Calculated properties

Ta2AsP (Imm2); RPBE; volume: 17.1 Å³ per atom
molybdenum(IV) telluride (MoTe$_2$), two-dimensional crystal, two layers, parallel, Te over Te; PBEsol; calculated minimum direct band gap: 1.112 eV